{"compound": "tetragonal ThPd2Si2", "space_group": "I4/mmm", "method": "PBEsol", "magnetization M [Bohr magnetons per atom]": 0.0}
{"compound": "tetragonal ordered Ga0.5Al0.5", "space_group": "I4/mmm", "method": "r²SCAN", "magnetization M [Bohr magnetons per atom]": 0.0}
{"compound": "hexagonal Y3Ru3GeAs2", "space_group": "P-62m", "method": "r²SCAN", "remark": "the magnetic order is undecided", "magnetization M [Bohr magnetons per atom]": 0.0}
{"compound": "Ag2BaS2", "space_group": "P-3m1", "method": "r2SCAN+rVV10", "magnetization M [Bohr magnetons per atom]": 0.0}
{"compound": "orthorhombic Cu2Au", "space_group": "Pnma", "method": "r²SCAN", "magnetization M [Bohr magnetons per atom]": 0.0}
{"compound": "cubic InI", "space_group": "Pm-3m", "method": "r2SCAN+rVV10", "magnetization M [Bohr magnetons per atom]": 0.0}
{"compound": "cubic Ca2AuBi", "space_group": "Fm-3m", "method": "PBE", "magnetization M [Bohr magnetons per atom]": 0.0}
{"compound": "orthorhombic KSn3As3", "space_group": "Pnma", "method": "r2SCAN+rVV10", "magnetization M [Bohr magnetons per atom]": 0.0}
{"compound": "orthorhombic RbBeBr3", "space_group": "Immm", "method": "r2SCAN+rVV10", "magnetization M [Bohr magnetons per atom]": 0.0}
{"compound": "CoRuBe2", "space_group": "Fm-3m", "method": "r²SCAN", "magnetization M [Bohr magnetons per atom]": 0.0}
{"compound": "Pt2Ge6Ir2S7", "space_group": "Cmc21", "method": "r²SCAN", "magnetization M [Bohr magnetons per atom]": 0.0}
{"compound": "orthorhombic Sr6GaGe", "space_group": "Amm2", "method": "r²SCAN", "magnetization M [Bohr magnetons per atom]": 0.0}
{"compound": "tetragonal Ru3Al2", "space_group": "I4/mmm", "method": "r²SCAN", "remark": "the magnetic order is undecided", "magnetization M [Bohr magnetons per atom]": 0.0}
{"compound": "RbCoP", "space_group": "P4/nmm", "method": "r2SCAN+rVV10", "remark": "the magnetic order is undecided", "magnetization M [Bohr magnetons per atom]": 0.1}
{"compound": "rhombohedral Ca2Rh3Ga", "space_group": "R-3m", "method": "PBEsol", "magnetization M [Bohr magnetons per atom]": 0.0}
{"compound": "orthorhombic UBC", "space_group": "Cmcm", "method": "r²SCAN", "magnetization M [Bohr magnetons per atom]": 0.0}
{"compound": "cubic BaLa3SnSe3", "space_group": "Pm-3m", "method": "r2SCAN+rVV10", "magnetization M [Bohr magnetons per atom]": 0.0}
{"compound": "monoclinic CsHgSO4", "space_group": "C2/m", "method": "r2SCAN+rVV10", "magnetization M [Bohr magnetons per atom]": 0.0}
{"compound": "monoclinic SrCd2SbP", "space_group": "P2_1/m", "method": "r2SCAN+rVV10", "magnetization M [Bohr magnetons per atom]": 0.0}
{"compound": "hexagonal Hf2CdN", "space_group": "P6_3/mmc", "method": "r²SCAN", "magnetization M [Bohr magnetons per atom]": 0.0}
{"compound": "trigonal TiVBe2Si2", "space_group": "P-3m1", "method": "r²SCAN", "remark": "the magnetic order is undecided", "magnetization M [Bohr magnetons per atom]": 0.0}
{"compound": "tetragonal LiRuP", "space_group": "P4/nmm", "method": "r²SCAN", "magnetization M [Bohr magnetons per atom]": 0.0}
{"compound": "tetragonal SrCdBi2", "space_group": "I4/mmm", "method": "r2SCAN+rVV10", "magnetization M [Bohr magnetons per atom]": 0.0}
{"compound": "LiAu2P", "space_group": "I41/amd", "method": "r2SCAN+rVV10", "magnetization M [Bohr magnetons per atom]": 0.0}